{"compound": "amorphous SiO₂ with 4.1 OH/nm²", "system": "band of the bend of OH bonded to Si (the lower in wavenumber of 2 such; one mode per cell) at the reacting site before the step O-H* + O-Hf(C5H5)(NMe2)2* → (O)2Hf(C5H5)(NMe2)* + HNMe2 (earlier: HfCp(NMe2)3 binds at O-H and loses NMe2 as HNMe2), 1.5 nm² cell", "method": "r²SCAN+rVV10", "remark": "one small patch, and a learned potential made the glass", "relative contribution of the named vibration to the band [%]": 67}